Calculated properties

With r²SCAN, we obtain for Li2CrHfS4 (P2/m) an average QTAIM atomic volume of Li of 3.7 Å^3, an average QTAIM atomic volume of Cr of 11.1 Å^3, an average QTAIM atomic volume of Hf of 12.1 Å^3 and an average QTAIM atomic volume of S of 27.1 Å^3.

With r²SCAN, we obtain for Y2Au5Al3 (Cmc21) an average QTAIM atomic volume of Y of 15.1 Å^3, an average QTAIM atomic volume of Au of 27.2 Å^3 and an average QTAIM atomic volume of Al of 8.6 Å^3.

With r²SCAN+rVV10, we obtain for C13H11N (Pc) an average QTAIM atomic volume of C of 11.0 Å^3, an average QTAIM atomic volume of H of 6.3 Å^3 and an average QTAIM atomic volume of N of 17.1 Å^3.

Calculations on tetragonal indium monotelluride (I4/mcm) with r²SCAN+rVV10 yield an average QTAIM atomic volume of In of 25.0 Å^3 and an average QTAIM atomic volume of Te of 39.1 Å^3.

Calculations on Cs2CePd3F12 (R-3m) with r²SCAN yield an average QTAIM atomic volume of Cs of 36.8 Å^3, an average QTAIM atomic volume of Ce of 15.5 Å^3, an average QTAIM atomic volume of Pd of 18.4 Å^3 and an average QTAIM atomic volume of F of 15.7 Å^3.

With r²SCAN, we obtain for ScAgGa2 (Cmcm) an average QTAIM atomic volume of Sc of 12.3 Å^3, an average QTAIM atomic volume of Ag of 21.1 Å^3 and an average QTAIM atomic volume of Ga of 18.8 Å^3.

With r²SCAN+rVV10, we obtain for K3H2At3 (P-1) an average QTAIM atomic volume of K of 23.4 Å^3, an average QTAIM atomic volume of H of 9.4 Å^3 and an average QTAIM atomic volume of At of 69.2 Å^3.

With r²SCAN, we obtain for ZrTi2N4 (Cmcm) an average QTAIM atomic volume of Zr of 10.4 Å^3, an average QTAIM atomic volume of Ti of 7.2 Å^3 and an average QTAIM atomic volume of N of 12.0 Å^3.

With r²SCAN, we obtain for NiPt (P1) an average QTAIM atomic volume of Ni of 10.4 Å^3 and an average QTAIM atomic volume of Pt of 16.1 Å^3.

Calculations on Rb3AmO4 (P2/c) with r²SCAN yield an average QTAIM atomic volume of Rb of 25.7 Å^3, an average QTAIM atomic volume of Am of 15.5 Å^3 and an average QTAIM atomic volume of O of 16.4 Å^3.

With r²SCAN, we obtain for Na4Sc3US8 (R-3m) an average QTAIM atomic volume of Na of 9.1 Å^3, an average QTAIM atomic volume of Sc of 10.4 Å^3, an average QTAIM atomic volume of U of 19.9 Å^3 and an average QTAIM atomic volume of S of 31.1 Å^3.

With r²SCAN, we obtain for Ba6Y2Ga4O15 (P2/c) an average QTAIM atomic volume of Ba of 23.9 Å^3, an average QTAIM atomic volume of Y of 12.1 Å^3, an average QTAIM atomic volume of Ga of 9.1 Å^3 and an average QTAIM atomic volume of O of 15.7 Å^3.

Calculations on La4CSe2S (P2/m) with r²SCAN+rVV10 yield an average QTAIM atomic volume of La of 22.6 Å^3, an average QTAIM atomic volume of C of 22.6 Å^3, an average QTAIM atomic volume of Se of 32.6 Å^3 and an average QTAIM atomic volume of S of 27.5 Å^3.

With r²SCAN, we obtain for CaMnGe (P4/nmm) an average QTAIM atomic volume of Ca of 15.0 Å^3, an average QTAIM atomic volume of Mn of 15.3 Å^3 and an average QTAIM atomic volume of Ge of 33.7 Å^3.

Calculations on La3Cu3Al8 (Immm) with r²SCAN yield an average QTAIM atomic volume of La of 22.7 Å^3, an average QTAIM atomic volume of Cu of 21.2 Å^3 and an average QTAIM atomic volume of Al of 18.4 Å^3.

With r²SCAN+rVV10, we obtain for C15H17N3O3 (P-1) an average QTAIM atomic volume of C of 9.1 Å^3, an average QTAIM atomic volume of H of 6.5 Å^3, an average QTAIM atomic volume of O of 16.0 Å^3 and an average QTAIM atomic volume of N of 13.9 Å^3.